Be on C's site in C [Fd-3m] (charge -1, spin 1/2, about C3v symmetry, nucleus: C with 4 C at 1.53 to 1.55 Å, 4.02 Å from the atom with the most spin, mean of 3 alike) was studied in PBEsol on HSE06 geometries, where its ¹³C Fermi contact term a equals 5.72 MHz, its b(¹³C) (where A∥ = a + 2b) equals 2.92 MHz and its net spin within the atom's Voronoi cell equals 0.020 electrons.
Within DD-PBE0 on HSE06 geometries, a Rh-for-Si substitution in 4H-silicon carbide (4H polytype, charge -1, spin 1, on the hexagonal site of Si, about Cs symmetry, nucleus: C with 3 Si at 1.83 to 1.84 Å and 1 Rh at 2.06 Å, 2.06 Å from the atom with the most spin) (remark: the ground state is unsure) is found to have a ¹³C Fermi contact term a of 10.2 MHz, a b(¹³C) (where A∥ = a + 2b) of 7.31 MHz and a net spin within the atom's Voronoi cell of 0.187 electrons.